DFT results

a Si3≡C• dangling bond near the Al2O3/4H-SiC(0001) interface (0.9 Å into the 4H-SiC from interface 2, the C face, (000-1), of 4H-SiC against Al2O3, total charge 0, reaction: C-H → bare C + H on a nearby anion) was studied in HISS (remark: one path at one site in one model; the same calculation in HSE06 missed its lab check), where its reaction energy (final less initial state) equals 3.28 eV. a threefold-coordinated Ga atom with one dangling bond and three N neighbours, near the interface between SiO2 and the polar faces of GaN (0.7 Å into the GaN from interface 1, the Ga face, (0001), of GaN against SiO2, total charge 0, reaction: among the atoms of Ga-H + HF, a step that breaks Ga-O and F-H and forms Ga-F and H-H) was studied in HSE06 (remark: one path at one site in one model; the H2 is bound to the site; an end point may not be fully relaxed; the path dips below its end; not checked against measurements), where its reaction energy (final less initial state) equals -0.57 eV. a regular Si-O bond near the interface of HfO2/SiO2 on Si(110) (1.0 Å into the amorphous SiO2 from interface 1, the upper (110) face of Si against SiO2, total charge 0, reaction: among the atoms of Si-O + HF, a step that breaks O-H and F-H and forms O-H, Si-F, O-Hf and Si-F) was studied in HSE06 (remark: one path at one site in one model; an end point may not be fully relaxed; not checked against measurements), where its reaction energy (final less initial state) equals 0.48 eV. a Ge dangling bond (backed by two Si and one Ge) near the interface of SiO2 on relaxed Si0.5Ge0.5(001) (1.4 Å into the Si0.5Ge0.5 from interface 1, total charge 0, reaction: Ge-Cl + H2O → Ge-OH + HCl) was studied in RPBE (remark: one path at one site in one model; an end point may not be fully relaxed; not checked against measurements), where its reaction energy (final less initial state) equals 0.79 eV. a regular Si-N bond near the interface of Si3N4 on Si(001) (1.7 Å into the amorphous Si3N4 from interface 2, total charge 0, reaction: among the atoms of Si-N + H2, a step that breaks H-H and forms Si-H and N-H) was studied in r2SCAN (remark: one path at one site in one model; not checked against measurements), where its reaction energy (final less initial state) equals 1.29 eV. Ge_2O≡Ge dangling bond near the Ge(001)/HfO2 interface (0.4 Å into the Ge from interface 2, the lower (001) face of Ge against HfO2, total charge 0, reaction: Ge• + H2O → Ge-OH + H) was studied in LC-ωPBE (remark: one path at one site in one model; the start was held apart, and is no minimum; the released atom ends up bonded, not free; may include a change elsewhere in the stack; the path dips below its start; not checked against measurements), where its reaction energy (final less initial state) equals 0.32 eV. a regular Ga-O bond near the interface of HfO2 on GaN(0001) (0.0 Å into the GaN from interface 1, the Ga face, (0001), of GaN against HfO2, total charge 0, reaction: among the atoms of Ga-O + H2, a step that breaks O-Hf, O-Hf, Hf-O, Hf-O, Hf-H, Hf-O, O-Hf and H-H and forms O-H, O-Hf, Hf-O, O-Hf, Hf-O, Hf-O, Hf-H and Hf-O) was studied in HISS (remark: one path at one site in one model; may include a change elsewhere in the stack; not checked against measurements), where its reaction energy (final less initial state) equals -0.19 eV. Within HISS, an In dangling bond (backed by two As and two O) near the Al2O3/In-terminated InAs(001) interface (1.0 Å into the InAs from interface 1, the upper cation-terminated (001) face of InAs against Al2O3, total charge 0, reaction: In-H → bare In + H in a nearby bond) (remark: one path at one site in one model; the atom ends bonded to another, not bare; the bonds that change differ from those named; an end point may not be fully relaxed; the path dips below its start; not checked against measurements) is found to have a reaction energy (final less initial state) of 0.28 eV. a Ge dangling bond (backed by three Ge) near the interface of GeO2 on Ge(001) (1.5 Å into the Ge from interface 2, total charge 0, reaction: Ge• + H2O → Ge-OH + H) was studied in r2SCAN+rVV10 (remark: one path at one site in one model; the end is hardly a minimum; not checked against measurements), where its reaction energy (final less initial state) equals 1.61 eV. an intact Hf-O bond near the interface of amorphous HfO2 on single-layer WS2 (2.2 Å into the amorphous HfO2 from interface 1, total charge 0, reaction: Hf-O + HF → Hf-F + H-O) was studied in HISS (remark: one path at one site in one model; the start was held apart, and is no minimum; not checked against measurements), where its reaction energy (final less initial state) equals -1.41 eV. Within RPBE, an O dangling bond (backed by one Hf) near the interface of amorphous HfO2 on monolayer MoS2 (1.4 Å into the amorphous HfO2 from interface 1, total charge 0, reaction: O-H + H′2 → O-H′ + HH′) (remark: one path at one site in one model; not checked against measurements) is found to have a reaction energy (final less initial state) of 0.00 eV. A Si dangling bond (backed by three Si, a centre of the Pb family) near the interface of SiO2/Si0.75Ge0.25(110) interface with the Si0.75Ge0.25 strained to Si (0.7 Å into the Si0.75Ge0.25 from interface 2, total charge 0, reaction: Si-H + HF → Si-F + H2) was studied in HSE06 (remark: one path at one site in one model; an end point may not be fully relaxed; the path dips below its start; the products have a lower arrangement; not checked against measurements), where its reaction energy (final less initial state) equals 0.12 eV. Within r2SCAN, a Si dangling bond back-bonded to three Si atoms near the HfO2/Si(001) interface (0.7 Å into the Si from interface 2, the lower (001) face of Si against HfO2, total charge 0, reaction: Si• + HF → Si-F + H) (remark: one path at one site in one model; the released atom ends up bonded, not free; the reactants have a lower arrangement; a carrier stays in the bands, so the reacting atoms have another charge; not checked against measurements) is found to have a reaction energy (final less initial state) of -0.83 eV. Within r2SCAN, V_O near the a-ZrO2/a-Al2O3 interface (1.9 Å into the amorphous Al2O3 from interface 1, total charge +2, reaction: H in the O vacancy + H on a nearby anion → the vacancy + H2) (remark: one path at one site in one model; an end point may not be fully relaxed; the reactants have a lower arrangement; the products have a lower arrangement; not checked against measurements) is found to have a reaction energy (final less initial state) of 0.07 eV. V_O near the a-La2O3/a-SiO2 interface (1.2 Å into the amorphous SiO2 from interface 1, total charge 0, reaction: Si-Si + H2O → Si-OH + H-Si) was studied in r2SCAN+rVV10 (remark: one path at one site in one model; the reactants have a lower arrangement; not checked against measurements), where its reaction energy (final less initial state) equals -1.48 eV. an O dangling bond (backed by one Al and one H) near the interface of amorphous Al2O3 on monolayer WSe2 (0.9 Å into the amorphous Al2O3 from interface 2, total charge 0, reaction: O-H + H′2 → O-H′ + HH′) was studied in HSE06+D3(BJ) (remark: one path at one site in one model; an end point may not be fully relaxed; not checked against measurements), where its reaction energy (final less initial state) equals 0.00 eV. Within HISS, a regular Hf-O bond near the interface of HfO2 on GaAs(110) (1.8 Å into the amorphous HfO2 from interface 1, the upper (110) face of GaAs against HfO2, total charge 0, reaction: Hf-O + H2 → Hf-H + H-O) (remark: one path at one site in one model; the reactants have a lower arrangement; the products have a lower arrangement; not checked against measurements) is found to have a reaction energy (final less initial state) of 0.71 eV. Within r2SCAN, a normal Si-O bond close to the Si(001)/SiO2 interface (0.7 Å into the amorphous SiO2 from interface 1, total charge 0, reaction: among the atoms of Si-O + HCl, a step that breaks Cl-H and forms Si-Cl and O-H) (remark: one path at one site in one model; not checked against measurements) is found to have a reaction energy (final less initial state) of 1.48 eV.